Calculated properties

r2SCAN+U gives monoclinic LaY3Cr4O12 in #6 a density of states effective mass for electrons of 5.1 m_e, a Nc at 300 K of 2.9e+20 cm^-3, an energy difference from the first conduction band to the next with the same spin of 0.00 eV, a hole eff. mass of 4.1 m_e, a hole DOS mass mdh of 5.0 m_e and a 300 K effective density of valence-band states NV of 2.8e+20 cm^-3. r2SCAN+rVV10 predicts that orthorhombic Ba2AlSbS5 in #62 has a density of states effective mass for electrons of 1.3 m_e, a Nc at 300 K of 3.6e+19 cm^-3, an energy offset of the second conduction band from the first of 0.04 eV, a hole eff. mass of 1.9 m_e, a hole DOS mass mdh of 3.9 m_e and a 300 K effective density of valence-band states NV of 1.9e+20 cm^-3. r2SCAN+U gives Ag6NiF8 in R-3 a density of states effective mass for electrons of 0.40 m_e, a Nc at 300 K of 6.3e+18 cm^-3, an energy difference from the first conduction band to the next with the same spin of 3.52 eV, an energy distance to the bottom of the conduction band of opposite spin of 0.02 eV, a hole eff. mass of 6.0 m_e and a hole DOS mass mdh of 9.4 m_e. DFT (r2SCAN) predicts that monoclinic SrMg2Al2N4 in #8 has a density of states effective mass for electrons of 0.31 m_e, a Nc at 300 K of 4.4e+18 cm^-3, an energy offset of the second conduction band from the first of 0.99 eV, a hole eff. mass of 1.3 m_e, a hole DOS mass mdh of 2.1 m_e and a 300 K effective density of valence-band states NV of 7.5e+19 cm^-3. r2SCAN+rVV10 predicts that triclinic C17H15BrO3S in #2 has a density of states effective mass for electrons of 9.4 m_e, a Nc at 300 K of 7.3e+20 cm^-3, an energy offset of the second conduction band from the first of 0.03 eV, a hole eff. mass of 11 m_e, a hole DOS mass mdh of 10 m_e and a 300 K effective density of valence-band states NV of 7.9e+20 cm^-3. DFT (r2SCAN) predicts that Cs2PdPt3O6 in R-3m has a density of states effective mass for electrons of 10 m_e, a Nc at 300 K of 8.5e+20 cm^-3, an energy offset of the second conduction band from the first of 0.00 eV, a hole eff. mass of 2.1 m_e, a hole DOS mass mdh of 4.8 m_e and a 300 K effective density of valence-band states NV of 2.7e+20 cm^-3. r2SCAN+rVV10 predicts that orthorhombic BaCaMgSe3 in #63 has a density of states effective mass for electrons of 0.50 m_e, a Nc at 300 K of 8.8e+18 cm^-3, an energy offset of the second conduction band from the first of 0.54 eV, a hole eff. mass of 0.96 m_e, a hole DOS mass mdh of 1.3 m_e and a 300 K effective density of valence-band states NV of 3.9e+19 cm^-3. r2SCAN+U gives triclinic V4O3F9 in #1 a density of states effective mass for electrons of 6.0 m_e, a Nc at 300 K of 3.7e+20 cm^-3, an energy difference from the first conduction band to the next with the same spin of 0.30 eV, an energy distance to the bottom of the conduction band of opposite spin of 1.04 eV, a hole eff. mass of 5.1 m_e and a hole DOS mass mdh of 6.0 m_e. r2SCAN+rVV10 predicts that Cs4ICl3 in Cmmm has a density of states effective mass for electrons of 0.40 m_e, a Nc at 300 K of 6.3e+18 cm^-3, an energy offset of the second conduction band from the first of 0.24 eV, a hole eff. mass of 3.6 m_e, a hole DOS mass mdh of 5.6 m_e and a 300 K effective density of valence-band states NV of 3.3e+20 cm^-3. r2SCAN+rVV10 gives C12H16BrNO3 in P-1 a density of states effective mass for electrons of 5.6 m_e, a Nc at 300 K of 3.3e+20 cm^-3, an energy offset of the second conduction band from the first of 0.17 eV, a hole DOS mass mdh of 24 m_e, a 300 K effective density of valence-band states NV of 2.9e+21 cm^-3 and an energy separation between the two highest valence bands of 0.01 eV. DFT (r2SCAN) gives cubic Rb4KNp3O12 in #229 a density of states effective mass for electrons of 25 m_e, a Nc at 300 K of 3.1e+21 cm^-3, an energy difference from the first conduction band to the next with the same spin of 0.45 eV, a hole DOS mass mdh of 27 m_e, a 300 K effective density of valence-band states NV of 3.4e+21 cm^-3 and an energy offset ΔE to the next same-spin valence band of 0.60 eV. r2SCAN+rVV10 predicts that orthorhombic CdAs2 in #33 has a density of states effective mass for electrons of 0.41 m_e, a Nc at 300 K of 6.6e+18 cm^-3, an energy offset of the second conduction band from the first of 0.00 eV, a hole eff. mass of 0.66 m_e, a hole DOS mass mdh of 1.8 m_e and a 300 K effective density of valence-band states NV of 6.3e+19 cm^-3. In the lab, CdAs2 (tetragonal, I4122) shows a hole mass of 0.346 m_e (single crystal, transverse, cyclotron resonance).